DFT results

Crystal & Symmetry & Case & Functional & Remark & Result \\
\hline
Cu$_2$GeHgS$_2$Te$_2$ & Fmm2, orthorhombic & - & PBEsol & - & K$_0$ 63 GPa \\
Co$_2$Pd$_3$ & R-3m, rhombohedral & neutral missing Pd atom (next to 3 Co and 9 Pd), 35-atom supercell & r²SCAN+rVV10 & doubtful: the cells may differ in a second way, such as a distortion that only some of them made, so their differences needn't come from the stated change & DOS near E$_F$ (about ±0.4 eV) 0.968 states/eV per atom; DOS spin polarization near E$_F$ -52.20 % \\
In4GaP5 & I-4 & (100) surface, 9.1 Å film & HSE06 & - & average nearest-neighbour interatomic distance 2.469 angstrom; slab thickness d between the centres of the outermost atoms 8.867 angstrom; shortest interatomic contact 2.273 angstrom \\
CrPt5 & Cmmm & (010) surface, 5.8 Å film & PBEsol+DMFT & - & largest local d moment surviving at long times in the paramagnet 3.364 μ_B; largest unscreened (instantaneous) d-shell local moment 3.626 μ_B \\
CrMo$_4$Nb (110) & P4/mmm, tetragonal & 8.8 Å thick & r2SCAN & - & surface energy 2.85 J/m2 \\
AgSc$_6$Zr$_2$ (10-10) & P-62m, hexagonal & 14.6 Å thick & PBEsol & - & work function φ 3.69 eV \\
stannite CdCu$_2$S$_4$Sn & I-42m, tetragonal & Ca incorporated on the Cu sublattice, 25% Ca doping & HSE06 & - & calculated E$_{LUMO}$ − E$_{HOMO}$ 0.000 eV \\
LaTa2Ru3 & P4/mmm & neutral La vacancy, 24-atom cell & r²SCAN+SOC & - & DOS near E$_F$ (about ±0.4 eV) 0.568 states/eV per atom \\
CdCuMg$_2$Si$_2$TiZn$_2$ & Amm2, orthorhombic & - & PBEsol & - & formation energy per atom -0.17 eV per atom \\
Pd$_3$V$_{13}$ & Amm2, orthorhombic & - & r2SCAN & - & a-axis length 6.027 angstrom; lattice constant b 8.517 angstrom; lattice parameter c 8.395 angstrom \\
Ag$_5$Cu$_4$ (010) & Fmmm, orthorhombic & 4.0 Å thick & PBEsol & - & surface energy 1.33 J/m2 \\
La4GeTe3 & Cmmm & Al substituting for Ge, 1 in 4 & r²SCAN+SOC & doubtful: it includes the strain energy of another functional's geometry & ΔE$_{sub}$ 1.96 eV \\
B$_4$FeNb & P6/mmm, hexagonal & Cr incorporated on the Fe sublattice, 1 out of 4 & LDA & - & DOS near E$_F$ (about ±0.4 eV) 0.391 states/eV per atom; DOS spin polarization near E$_F$ -18.37 %; total magnetic moment per cell 3.531 μ_B; largest single-site spin moment (m$_{max}$) 1.555 μ_B \\
AlGe$_3$Rh$_4$Y$_2$ & P-4m2, tetragonal & Au incorporated on the Rh sublattice (site 1 of 3), 12.5% Au doping & r2SCAN & - & a-axis length 4.122 angstrom; lattice parameter c 10.42 angstrom; avg. dopant–NN distance (4 neighbors) 2.592 angstrom; atomic volume change ΔΩ/Ω$_0$ 1.256 % \\
BiCoLa$_3$ (100) & I4/mcm, tetragonal & 3.7 Å thick & WC & - & work function φ 1.76 eV \\
AlFe$_4$Hf$_5$ & P4/mmm, tetragonal & - & PET-OMat-S (machine-learned potential) & without LO-TO splitting & highest optical phonon frequency at Γ 279 cm-1 \\